HSE06 run on Si vacancy with added 3 H near the interface of nitrided SiO2 on 4H-SiC(11-20), d = 2.2 Å into 4H-SiC from interface 1 (remark: one site in one model; one charge is only metastable; the defect moves or rebonds away from this site; includes a wider rearrangement of the stack; its depth differs with its charge; this method missed its lab check) finished: E(+3/+1) − EV in terms of the 4H-SiC valence band edge = -0.34 eV, E(+2/+1) − EV in terms of the 4H-SiC valence band edge = -1.18 eV